The reaction In(CH3)2* → InCH3* + CH3* (decomposition of an adsorbed fragment; the group's CH3 moves to a surface Al atom that is three or more bonds from its site, and its In atom bonds to a surface As atom that is two bonds from its site) at two bonded surface atoms (Al-CH3 and As-In(CH3)2) on otherwise clean AlAs(110) surface (1.36 nm² cell) was studied in r2SCAN+rVV10, where its length of the newly formed C-Al bond in the product equals 1.97 Å and its length of the newly formed In-As bond in the product equals 2.71 Å. The ligand transfer F* + Al(C2H5)3 → C2H5* + AlF(C2H5)2, which hands C2H5 to a top Al atom (originally bonded to 4 F and 2 O) on amorphous AlOF (a-AlOF) (1.39 nm² cell) was studied in r2SCAN+rVV10 (remark: one site of one small amorphous model; the starting site has a lower form), where its new C–Al bond length in the product equals 1.94 Å.